DFT results

Q: What does RPBE ΔSCF on r2SCAN+rVV10 geometries give for a surface Ta atom (bonded to 10 Ta, and to 2 C and 2 O of the adsorbate; level with the adsorbate-free surface's top heavy atom) beside the adsorbed product of the step Ru(dmbd)(CO)3 → Ru(dmbd)(CO)2* + CO* (dmbd = 2,3-dimethylbutadiene) on clean Ta(110) (coverage 0.81 × 10¹⁴ cm⁻²) (remark: its lab check passed, but had no case like this; the product may have lower forms)?
A: The Ta 4f7/2 XPS peak position on a Fermi-referenced binding-energy scale calibrated with one measured line is 22.35 eV and the XPS chemical shift of Ta 4f7/2 from the substrate component is 0.78 eV.